Calculated properties

With PBEsol ΔSCF on r2SCAN+rVV10 geometries, we obtain for a surface Hf atom (bonded to 5 O, and to O of the adsorbate; 1.1 Å below the adsorbate-free surface's top heavy atom) beside intact adsorbed EtCOOH on pristine monoclinic HfO₂(1̄11) (0.76 nm⁻² coverage) (remark: its lab check passed, but had no case like this; its calibration, in a metal, may not carry over; at best metastable, as a reacted form is lower; a bond of the surface opens; less sure for a transition metal in a compound) a Hf 4f7/2 core-level binding energy (CLBE, from the surface's pre-adsorption vacuum level, aligned to one measured peak) of 21.15 eV.